Computed values

At the r2SCAN+rVV10 level, AgAuIn2Te4 (space group P-42m) shows a formation energy of -0.29 eV per atom.
At the r2SCAN+rVV10 level, triclinic BiSnGeO5 (space group P1) shows a volume of 12.5 Å³ per atom.
At the r2SCAN+rVV10 level, tetragonal Hf2TeO6 (space group I4/mmm) shows a volume of 11.2 Å³ per atom.
According to r²SCAN, monoclinic NaWSi2 (space group C2/m) has a net magnetic moment of 0.00 μB per atom.
According to r2SCAN+rVV10, hexagonal Ba3Ti3O6(BO3)2 (space group P-62m) has a formation energy of -3.27 eV per atom.
According to r2SCAN+U, the (111) surface of BaYCuFeO5 (space group P4/nmm) has a surface energy of 1.05 J/m².
According to r²SCAN, tetragonal PtBe (space group P4/mmm) has a volume of 11.4 Å³ per atom.
At the r²SCAN level, Ag2IrGa (space group P21/m) shows a volume of 15.9 Å³ per atom.
At the r²SCAN level, a (001)-oriented surface of tetragonal NbP (space group I4_1md) shows a surface energy of 2.40 J/m².
According to r²SCAN, TaNb2O5 (space group P-1) has a density of 7.18 g/cm³, an energy above competing phases of 7 meV/atom and a cohesive energy of 7.10 eV/atom.
According to r2SCAN+U, monoclinic CaMn(PO4)2 (space group C2/m) has a shear modulus of 63 GPa and a Young's modulus of 153 GPa.
At the diffusion Monte Carlo on cohesion (with LDA's fixed nodes, against r2SCAN) level, orthorhombic PON (space group I2_12_12_1) shows a correction by diffusion Monte Carlo to the cohesive energy of -0.01 eV per atom.
According to r2SCAN+rVV10, NaLiS (space group P63/mmc) has a shear modulus of 26 GPa and a Young's modulus of 63 GPa.
According to r2SCAN+U, monoclinic Cu3VO5 (space group P2/c) has a density of 4.83 g/cm³ and an energy above competing phases of 47 meV/atom.
At the r²SCAN level, tetragonal Pt4Si (space group I4/mmm) shows a formation energy of -0.48 eV per atom.
According to r2SCAN+rVV10, monoclinic YBiCo2Se5 (space group C2) has a formation energy of -0.80 eV per atom.
According to r2SCAN+U, trigonal Ni2Rh2O5 (space group P321) has a density of 7.40 g/cm³ and an energy above competing phases of 47 meV/atom.
According to r²SCAN, MnCo2As (space group Fm-3m) has a density of 8.73 g/cm³, an energy above competing phases of 60 meV/atom, a cohesive energy of 4.06 eV/atom and a states at Fermi level of 0.28 per eV per atom.
At the r²SCAN level, a (001)-oriented surface of orthorhombic YPtIn (space group Pnma) shows a surface energy of 1.27 J/m².
According to r²SCAN, monoclinic BaSrCu2S3 (space group P2_1/m) has a formation energy of -1.44 eV per atom.
At the r2SCAN+U level, Cu6Al2CrTiO10 (space group Cm) (remark: the magnetic order is undecided) shows a largest atomic moment of 2.38 μB, a magnetisation of 0.11 T and a lead of parallel spins over the best other order of -29.7 meV per magnetic atom.
According to r²SCAN, MgInSi (space group P-1) has a volume of 22.0 Å³ per atom.
According to r2SCAN+rVV10, PtMoS4 (space group P63/mmc) has a volume of 19.0 Å³ per atom.
At the r2SCAN+U level, cubic Cu3FeO6 (space group Ia-3) shows a shear modulus of 52 GPa and a Young's modulus of 143 GPa.